First-principles data

formula  space group  system  theory  remark  result  measured
CoAgTe<sub>4</sub>  P2/m  -  GGA-PBEsol  -  density of states within about 0.4 eV of the Fermi level 0.538 states/eV per atom; highest zone-centre vibration of the computed cell 244.1 cm⁻¹  -
La<sub>2</sub>AsTe  R-3m  -  r²SCAN+SOC  -  energy of formation -1.91 eV per atom  -
zinc-blende InP  F-43m  +2.4% shear strain between [110] and [001]  DD-RSH-CAM  -  computed smallest direct gap 1.267 eV  unstrained InP (zinc blende, F-43m): band gap 1.34 eV (300 K)
Sr<sub>2</sub>Ni<sub>2</sub>Si<sub>5</sub>Ge  Amm2  -  r²SCAN  -  volume 17.3 Å³ per atom  -
ZrNi<sub>4</sub>Ag  F-43m  +2.4% biaxial strain in the (001) plane, other dimensions held  DFT-LDA  -  density of states within about 0.2 eV of the Fermi level 0.738 states/eV per atom; energy relative to the unstrained cell 22.70 meV/atom; mean in-plane stress, positive in tension 11.46 GPa  -
ZrCuAg  P4/nmm  -  r²SCAN  -  density 8.383 g/cm³; mean distance to the nearest neighbour 2.753 Å; lattice constant a 3.316 Å; lattice constant c 9.462 Å; mean distance from the Cu site to its 14 nearest neighbours 2.995 Å  -
Na<sub>3</sub>PS<sub>3</sub>  R3m  -  HSE  -  volume 22.6 Å³ per atom  -
TaNbMo8  P-1  -  GGA-PBEsol  -  volume 15.7 Å³ per atom  -
Hf<sub>2</sub>Mn<sub>3</sub>Fe  R-3m  -1% uniaxial strain along [0001]  r²SCAN  doubtful  lowest optical phonon at the zone centre (negative if imaginary) 149.8 cm⁻¹  -
Mg<sub>3</sub>SSe<sub>2</sub>  P3m1  -  DFT-LDA  -  energy of formation -1.33 eV per atom  -
AuH<sub>4</sub>WNS<sub>4</sub>  I-4  on the lattice of AgH4WNS4  DD-PBE0+SOC  -  computed band gap 2.41 eV  -
Sc<sub>2</sub>SiGeSe<sub>6</sub>  R3  -  rVV10  -  volume 25.2 Å³ per atom  -
Zr5TiN6  P-3m1  -  GGA-PBEsol  -  volume 11.4 Å³ per atom  -
IrRh<sub>3</sub>P<sub>4</sub>S<sub>4</sub>  R3  -  MACE-MPA-0 (machine-learned potential)  -  energy of formation -0.73 eV per atom  -
Mo<sub>4</sub>GaGe  P4/mmm  -  GGA-PBEsol  -  elastic constant C33 338.0 GPa; elastic constant C44 63.06 GPa; Drude plasma energy (mean over directions) 4.865 eV; Drude plasma energy (in the basal plane) 4.796 eV; Drude plasma energy (along c) 5.000 eV; resistivity times mean free path, ρλ (mean over directions) 10.15 10⁻¹⁶ Ω m²  -
SrGa2O4  Pnma  -  r²SCAN  -  energy of formation -2.36 eV per atom  -
Ti<sub>2</sub>Li  I4/mmm  -  r²SCAN  without LO-TO splitting  top optical phonon 311 cm⁻¹  -
stannite Cu2CdSiTe4  I-42m  +1% biaxial strain in the (001) plane  HSE  -  computed band gap 1.21 eV  -
Si<sub>3</sub>Ge<sub>3</sub>N<sub>8</sub>  R-3m  on the lattice of Zr3Si3N8  r²SCAN+rVV10  -  computed band gap 1.32 eV  -
MgSn<sub>2</sub>GeO<sub>4</sub>  I4mm  -  rVV10  -  hole mass (harmonic mean over directions) 1.915 m_e; highest zone-centre vibration of the computed cell 545.7 cm⁻¹  -
Sr<sub>3</sub>STe<sub>2</sub>  P-3m1  -  r²SCAN  -  hole mass (harmonic mean over directions) 0.441 m_e; shear modulus (Hill average) 25.35 GPa; Young's modulus (Hill average) 62.63 GPa; elastic constant C11 70.18 GPa; elastic constant C12 21.28 GPa  -
NaYSSe  R3m  -  r²SCAN  -  hole mass (harmonic mean over directions) 0.574 m_e  -
Al<sub>3</sub>Ni<sub>2</sub>  Immm  +1% biaxial strain in the (100) plane  r²SCAN  -  volume 13.1 Å³ per atom  -
V<sub>8</sub>Ir  I4/mmm  -  r²SCAN+SOC  -  volume 13.2 Å³ per atom  -